First-principles data

* hexagonal La2O3 (P-3m1), Ti on La's site: r2SCAN with HSE06 band edges (remark: such peaks were too low in GaN; this method missed its lab check on levels) emission maximum assuming radiative hole capture by a center of charge 0 2.99 eV
* hexagonal BN, interstitial Al (Al_i): r2SCAN+rVV10 with HSE06 band edges (remark: a lower state may be missing; an unsure finite-size correction; such peaks were too low in GaN) PL band maximum ħω_max for radiative capture of a CBM electron in charge state +3 2.53 eV
* diamond (C), Ir at a substitutional site (IrC): r2SCAN with HSE06 band edges (remark: such peaks were too low in GaN) emission maximum assuming radiative hole capture by a center of charge 0 3.02 eV
* ordered In0.125Al0.875N (Cm, #8), interstitial Si (Si_i), atomically ordered alloy: r2SCAN with HSE06 band edges (remark: a lower state may be missing; not converged with the cell's size; such peaks were too low in GaN) emission maximum assuming radiative hole capture by a center of charge -1 3.21 eV